Calculated properties

Task: estimate the r2SCAN+rVV10 result for ordered SnTe0.8S0.2 (I4/mmm).
Answer: Fermi-level DOS including spin-orbit effects 0.05 per eV per atom

Task: estimate the r2SCAN result for Au4Zn2Zr3 (C2/m).
Answer: Fermi-level DOS including spin-orbit effects 0.34 per eV per atom

Task: estimate the r2SCAN result for RuSn4Zn (I4/mcm).
Answer: Fermi-level DOS including spin-orbit effects 0.24 per eV per atom

Task: estimate the r2SCAN result for GeHf3Sb2Zr3 (P-62m).
Answer: Fermi-level DOS including spin-orbit effects 0.29 per eV per atom